Computed values

Calculations on cation-codoped polar orthorhombic ZrO2 containing La (9.38% of cation sites) and V (9.38% of cation sites) (zero stress, one Zr26La3V3O64 special quasirandom structure (SQS)) with GGA-PBEsol (remark: not checked against measurements; the polar phase is strongly distorted) yield a lattice constant a of 5.365 angstrom, a unit-cell parameter b of 5.074 angstrom and a c-axis lattice parameter of 5.120 angstrom.
Calculations on B migration by the interstitial mechanism in Si2N2O (Cmc21) (path: the lowest for long-range travel along one line, charge +3) with r²SCAN (remark: a rival form or path lies close; not checked against measurements) yield a lowest principal value of the elastic dipole difference, saddle point minus orientation-averaged ground state (positive = expansive) of -12.1 eV, a ΔP2 (ΔP1 ≤ ΔP2 ≤ ΔP3), principal values of the saddle-point elastic dipole minus the orientation-averaged ground-state dipole, positive = expansive of -5.2 eV and a ΔP_max, largest principal elastic dipole of the transition state after subtracting the orientation-averaged ground-state dipole (positive for dilatation of the crystal) of 14.8 eV.